DFT results

LAK on r2SCAN geometries gives interstitial H (charge 0; as H on metal; nearest metals In at 2.3 Å, In at 2.5 Å, In at 2.6 Å, Ga at 2.7 Å and In at 2.8 Å) in amorphous InGaZnO₄ with a low mass density of 4.75 g cm⁻³ (remark: not checked against measurements; a learned potential made the glass; the structure isn't a minimum in HSE06; this form is never the stable one in HSE06) a standard deviation σ of the entire In, Ga and H hyperfine pattern in ESR of 34.2 mT, a second-moment width √M2 of the full In, Ga and H ESR hyperfine envelope omitting the nucleus with the largest share of M2 of 26.9 mT and a spin-density participation ratio normalised to a cell of about 170 atoms of 0.027.